Calculated properties

Task: estimate the r2SCAN result for ordered HfS1.75Te0.25 (Pm) (remark: doubtful: it includes the strain energy of another functional's geometry).
Answer: energy of formation -1.72 eV/atom

Q: What does rVV10 give for Hf2TiS5Se (Cm)?
A: The energy of formation is -1.54 eV/atom.